[r2SCAN+U] NiB4O7 (Ama2): phonon mean free path at 50% cumulative lattice thermal conductivity at 300 K (BTE, r2SCAN+U) = 114.4 nm, four-phonon scattering fraction for heat-carrying modes at 300 K from the Boltzmann transport equation with r2SCAN+U = 3.9 %
[r2SCAN+U] K2Cu3(SeO3)4 (P-1): phonon mean free path at 50% cumulative lattice thermal conductivity at 300 K (BTE, r2SCAN+U) = 10.1 nm, four-phonon scattering fraction for heat-carrying modes at 300 K from the Boltzmann transport equation with r2SCAN+U = 18.0 %
[r2SCAN+U] NaNi2O4 (Pmmn): phonon mean free path at 50% cumulative lattice thermal conductivity at 300 K (BTE, r2SCAN+U) = 13.4 nm, four-phonon scattering fraction for heat-carrying modes at 300 K from the Boltzmann transport equation with r2SCAN+U = 11.2 %
[r2SCAN+U] MoBO3 (Cmcm): phonon mean free path at 50% cumulative lattice thermal conductivity at 300 K (BTE, r2SCAN+U) = 70.6 nm, four-phonon scattering fraction for heat-carrying modes at 300 K from the Boltzmann transport equation with r2SCAN+U = 5.9 %
[r2SCAN+U] Ca5Co2Sc2O12 (C2): phonon mean free path at 50% cumulative lattice thermal conductivity at 300 K (BTE, r2SCAN+U) = 31.1 nm, four-phonon scattering fraction for heat-carrying modes at 300 K from the Boltzmann transport equation with r2SCAN+U = 6.9 %
[r2SCAN+U] Sr6YFe(BO3)6 (R-3): phonon mean free path at 50% cumulative lattice thermal conductivity at 300 K (BTE, r2SCAN+U) = 18.4 nm, four-phonon scattering fraction for heat-carrying modes at 300 K from the Boltzmann transport equation with r2SCAN+U = 8.9 %
[r2SCAN+U] Zn2VO4 (Imma): phonon mean free path at 50% cumulative lattice thermal conductivity at 300 K (BTE, r2SCAN+U) = 52.4 nm, four-phonon scattering fraction for heat-carrying modes at 300 K from the Boltzmann transport equation with r2SCAN+U = 8.3 %
[r2SCAN+U] Mg2FeGaAl2O8 (C222_1): phonon mean free path at 50% cumulative lattice thermal conductivity at 300 K (BTE, r2SCAN+U) = 149.5 nm, four-phonon scattering fraction for heat-carrying modes at 300 K from the Boltzmann transport equation with r2SCAN+U = 1.9 %
[r2SCAN+U] Cu5V2O8 (P2_1/c): phonon mean free path at 50% cumulative lattice thermal conductivity at 300 K (BTE, r2SCAN+U) = 25.2 nm, four-phonon scattering fraction for heat-carrying modes at 300 K from the Boltzmann transport equation with r2SCAN+U = 17.8 %
[r2SCAN+U] Sr7Mn4O15 (I4/mmm): phonon mean free path at 50% cumulative lattice thermal conductivity at 300 K (BTE, r2SCAN+U) = 39.6 nm, four-phonon scattering fraction for heat-carrying modes at 300 K from the Boltzmann transport equation with r2SCAN+U = 6.4 %
[r2SCAN+U] Y2Cu(SO4)2(TeO3)2 (P-1): phonon mean free path at 50% cumulative lattice thermal conductivity at 300 K (BTE, r2SCAN+U) = 16.9 nm, four-phonon scattering fraction for heat-carrying modes at 300 K from the Boltzmann transport equation with r2SCAN+U = 16.2 %
[r2SCAN+U] Mg2VO3 (C2/m): phonon mean free path at 50% cumulative lattice thermal conductivity at 300 K (BTE, r2SCAN+U) = 51.0 nm, four-phonon scattering fraction for heat-carrying modes at 300 K from the Boltzmann transport equation with r2SCAN+U = 5.3 %
[r2SCAN+U] SmMoO3 (Cmcm): phonon mean free path at 50% cumulative lattice thermal conductivity at 300 K (BTE, r2SCAN+U) = 36.8 nm, four-phonon scattering fraction for heat-carrying modes at 300 K from the Boltzmann transport equation with r2SCAN+U = 4.0 %
[r2SCAN+U] BaCuAs2O7 (P2_1/c): phonon mean free path at 50% cumulative lattice thermal conductivity at 300 K (BTE, r2SCAN+U) = 30.0 nm, four-phonon scattering fraction for heat-carrying modes at 300 K from the Boltzmann transport equation with r2SCAN+U = 8.0 %
[r2SCAN+U] La2Ni2O5 (C2/c): phonon mean free path at 50% cumulative lattice thermal conductivity at 300 K (BTE, r2SCAN+U) = 20.8 nm, four-phonon scattering fraction for heat-carrying modes at 300 K from the Boltzmann transport equation with r2SCAN+U = 8.0 %
[r2SCAN+U] MgVSiO4 (P4_122): phonon mean free path at 50% cumulative lattice thermal conductivity at 300 K (BTE, r2SCAN+U) = 78.9 nm, four-phonon scattering fraction for heat-carrying modes at 300 K from the Boltzmann transport equation with r2SCAN+U = 2.0 %
[r2SCAN+U] TiTaVO6 (I41md): phonon mean free path at 50% cumulative lattice thermal conductivity at 300 K (BTE, r2SCAN+U) = 13.3 nm, four-phonon scattering fraction for heat-carrying modes at 300 K from the Boltzmann transport equation with r2SCAN+U = 18.6 %
[r2SCAN+U] WSi2O6 (C2/c): phonon mean free path at 50% cumulative lattice thermal conductivity at 300 K (BTE, r2SCAN+U) = 16.3 nm, four-phonon scattering fraction for heat-carrying modes at 300 K from the Boltzmann transport equation with r2SCAN+U = 15.0 %
[r2SCAN+U] La5V2O12 (C2): phonon mean free path at 50% cumulative lattice thermal conductivity at 300 K (BTE, r2SCAN+U) = 17.4 nm, four-phonon scattering fraction for heat-carrying modes at 300 K from the Boltzmann transport equation with r2SCAN+U = 18.5 %
[r2SCAN+U] Sr6Ni5O15 (P321): phonon mean free path at 50% cumulative lattice thermal conductivity at 300 K (BTE, r2SCAN+U) = 18.8 nm, four-phonon scattering fraction for heat-carrying modes at 300 K from the Boltzmann transport equation with r2SCAN+U = 13.2 %
[r2SCAN+U] MnFe3O5 (Cmcm): phonon mean free path at 50% cumulative lattice thermal conductivity at 300 K (BTE, r2SCAN+U) = 16.1 nm, four-phonon scattering fraction for heat-carrying modes at 300 K from the Boltzmann transport equation with r2SCAN+U = 9.0 %
[r2SCAN+U] tenorite (copper(II) oxide): phonon mean free path at 50% cumulative lattice thermal conductivity at 300 K (BTE, r2SCAN+U) = 70.0 nm, four-phonon scattering fraction for heat-carrying modes at 300 K from the Boltzmann transport equation with r2SCAN+U = 7.5 %
[r2SCAN+U] KFePtO4 (Pnma): phonon mean free path at 50% cumulative lattice thermal conductivity at 300 K (BTE, r2SCAN+U) = 23.4 nm, four-phonon scattering fraction for heat-carrying modes at 300 K from the Boltzmann transport equation with r2SCAN+U = 7.7 %
[r2SCAN+U] Mn2GeO4 (Pbam): phonon mean free path at 50% cumulative lattice thermal conductivity at 300 K (BTE, r2SCAN+U) = 20.9 nm, four-phonon scattering fraction for heat-carrying modes at 300 K from the Boltzmann transport equation with r2SCAN+U = 5.0 %
[r2SCAN+U] MgNiO2 (I4_1/amd): phonon mean free path at 50% cumulative lattice thermal conductivity at 300 K (BTE, r2SCAN+U) = 405.3 nm, four-phonon scattering fraction for heat-carrying modes at 300 K from the Boltzmann transport equation with r2SCAN+U = 6.3 %